Formula & Space group & Method & Alloy formation enthalpy from the Imm2 parent compounds Ag2SiTe3 and Ag2SiSe3 [meV atom⁻¹] \\
\hline
Ag4Si2Te5Se & Cm & DFT-r2SCAN & 21.66 \\
Ag2SiTeSe2 & Imm2 & PET-MAD-S 1.6 (machine-learned potential) & -16.83 \\